DFT results

Co₃Cu₂ intermetallic (space group P3m1, #156), +2% biaxial strain in the (0001) plane, other dimensions held by GGA-PBE → avg. NN distance rNN 2.502 angstrom, min. Cu–1NN distance 2.555 angstrom, maximum first-shell bond length around copper 2.606 angstrom
titanium cobalt silicide TiCoSi (space group P6̄2m, #189), +1.5% uniaxial strain along [0001], other dimensions held by GGA-PBEsol → avg. NN distance rNN 2.402 angstrom, min. Si–1NN distance 2.310 angstrom, maximum first-shell bond length around silicon 2.608 angstrom
hafnium zirconium titanium oxide Hf₂ZrTiO₈ (space group Cmmm, #65), +2.4% biaxial strain in the (010) plane, other dimensions held by GGA-PBEsol → avg. NN distance rNN 2.043 angstrom, min. Zr–1NN distance 2.081 angstrom, maximum first-shell bond length around zirconium 2.149 angstrom
tetragonal CrB, -1.5% uniaxial strain along [100], other dimensions held by GGA-PBEsol → avg. NN distance rNN 1.942 angstrom, min. B–1NN distance 1.754 angstrom, maximum first-shell bond length around boron 1.768 angstrom
SiGe (space group Pmna), +3% shear strain between [100] and [010] by GGA-PBE → avg. NN distance rNN 2.404 angstrom, min. Ge–1NN distance 2.432 angstrom, maximum first-shell bond length around germanium 2.484 angstrom
CdHgSe2 (space group P-4m2), +1% biaxial strain in the (001) plane, other dimensions held by GGA-PBEsol → avg. NN distance rNN 2.663 angstrom, min. Cd–1NN distance 2.658 angstrom, maximum first-shell bond length around cadmium 2.658 angstrom
zirconium sulfide ZrS₂, 2D slab by GGA-PBE → avg. NN distance rNN 2.571 angstrom, vertical distance between the top and bottom atoms 2.897 angstrom, unit cell dimension a 3.679 angstrom, mean distance between the zirconium site and the 6 closest atoms 2.571 angstrom
Hg₃SeTe₂ (space group I4̄m2, #119), on the lattice of Cd3SeTe2 by GGA-PBEsol → avg. NN distance rNN 2.736 angstrom, mean distance between the mercury site and the 4 closest atoms 2.755 angstrom